Calculated properties

r2SCAN with half a core hole predicts that an O atom (neighbours Ga at 1.81 Å (which has 4 O), Ga at 1.86 Å (4 O)) in amorphous In-Ga-Zn oxide (In:Ga:Zn = 1:2:1) (defect-free, quenched sample 8, 1 eV broadening, energy scale calibrated to ZnO's measured peak) (remark: such values missed their lab check; a learned potential made the glass) has a photon energy at which the O K-edge absorption cross section first reaches 0.25 Mb of 532.05 eV, a normalized first moment of the O K-edge XAS spectrum over 528–548 eV of 538.96 eV, a X-ray absorption peak energy Ep (O K edge, 1st of 4 peaks) of 535.0 eV, an O K-edge XAS peak position (peak 2 of 4) of 538.3 eV, an energy of the 3rd of 4 peaks in the O K-edge XAS spectrum of 540.0 eV and a photon energy of the 4th of 4 absorption maxima at the oxygen K edge of 545.8 eV.

r²SCAN gives an O atom (bonded to 2 In and 2 Zn; 2.84 Å from the defect) at an O vacancy holding two H (charge +2; as one H on metal and a hydroxyl; the missing O was bonded to 4 In; nearest metals In at 2.2 Å, In at 2.2 Å, In at 2.5 Å, Zn at 3.0 Å and In at 3.1 Å) in amorphous In-Ga-Zn oxide (In:Ga:Zn = 2:1:3) (remark: not checked against measurements; a learned potential made the glass; includes a lasting rearrangement of the glass; without the cell's charged background, about 0.2 eV higher per unit of positive charge; with the core hole its sign may differ) an initial-state O 1s binding energy relative to the average for oxygen in the defect-free film of -0.04 eV and an initial-state contribution to the O 1s binding energy shift, referenced to the same atom with no defect present of 0.24 eV.

r2SCAN on HSE06 geometries predicts that Sn on P's site in zinc-blende GaP (F-43m) (charge +1, spin 1, about C3v symmetry, nucleus: Ga with 4 P at 2.35 to 2.38 Å, 5.98 Å from the atom with the most spin, mean of 6 alike) (remark: the ground state is unsure) has an atomic spin population (Voronoi partitioning) of 0.016 electrons.

r²SCAN predicts that an In atom (bonded to 6 O; 3.65 Å from the defect) at interstitial H (charge -1; as a hydroxyl; nearest metals In at 2.7 Å, In at 2.8 Å, Zn at 2.9 Å, In at 3.2 Å and In at 3.3 Å) in amorphous In-Ga-Zn oxide (In:Ga:Zn = 10:1:1) (remark: such values missed their lab check, which had only other elements; a learned potential made the glass; it may ionize in a larger cell; metals trap two of the electrons, and in HSE06 such forms are almost never as stable as charge +1) has a ¹¹⁵In nuclear quadrupole coupling constant (C_Q) of 279 MHz and a quadrupole asymmetry parameter η of 0.62.

r2SCAN+rVV10 gives a shorted capacitor of polar (Pca21) Hf0.5Zr0.5O2 (001) between Ti-ended TiN(111) electrodes (8 cation planes thick, ordered alloy, rock-salt TiN strained to fit the film, abrupt single-domain model, polarization counted from cubic fluorite) (remark: this method missed its lab check; includes any change in the interface's bonding) a change in electron Schottky barrier height on polarization reversal (P away from minus toward the electrode) of 0.54 eV and an effective screening length λ of 0.050 Å.

HSE06 predicts that a near-interface V_Ga at the Al2O3/In0.5Ga0.5As(001) interface, As-terminated (5.4 Å into the In0.5Ga0.5As from interface 1, the upper As-terminated (001) face of In0.5Ga0.5As against Al2O3) (remark: one site in one model; a metastable level; this method missed its lab check) has a Fermi level position above the In0.5Ga0.5As VBM where the stable charge state changes between -2 and -3 of 0.52 eV.

r2SCAN on r2SCAN+rVV10 geometries predicts that a surface Ru atom (bonded to 9 Ru, and to O of the adsorbate; 1.2 Å below the adsorbate-free surface's top heavy atom) beside intact adsorbed BuPO3H2 on Ru(0001), with a quarter layer of O in hcp hollows (2×2) (coverage 0.57 per nm²) has a ground-state Bader charge of Ru of 0.21 e and a Q_Bader of Ru (final state, incl. core-hole charge) of -0.10 e.

r2SCAN+rVV10 gives SrZrO3 perovskite with 2 Na on Sr sites and 1 oxygen vacancy per 8 f.u. (lowest arrangement found, stress-free, space group Pm, pseudocubic axes a ≤ b ≤ c) (remark: not checked against measurements; includes local shifts around the defects) an average polar displacement of Zr along a of 0.023 Å, a b component of the average Zr polar displacement of 0.014 Å and an average c-axis polar displacement of zirconium atoms of 0.000 Å.